DFT results

At the rev-vdW-DF2 on r2SCAN+rVV10 geometries level, one triplet O2 molecule in amorphous ZrO2 (remark: not checked against measurements; a learned potential made the glass; the search can miss sites where the gas takes an electron or reacts; in some cells the gas is partly an ion, which semilocal DFT favours, or some of the gas's spin passes to the glass) shows a solution energy at the lowest site (from the free gas, negative if bound, median over 5 cells) of 0.88 eV.

At the rev-vdW-DF2 on r2SCAN+rVV10 geometries level, one Cl2 molecule in amorphous SiO2 with one OH group to six Si (modelled as Si36O75H6) (remark: not checked against measurements; the glass is a bond-switching model) shows a solution energy at the lowest site (from the free gas, negative if bound, median over 5 cells) of -0.49 eV.